DFT results

We ran TASK on Ga2AlBAs4 [R3m] and found that its hole mass (harmonic mean over directions) is 0.165 m_e.